DFT results

crystal; system; theory; remark; nuclear quadrupole coupling constant C_Q of ¹⁷O [MHz]
amorphous multicomponent oxide with In, Ga and Zn cations in a mole ratio of 3:1:2; O atom (bonded to 1 In and 3 Zn at 1.91 to 2.22 Å), non-defective cell, melt-quench realization 6; r²SCAN with semicore states; "such values missed their lab check; a learned potential made the glass"; 4.31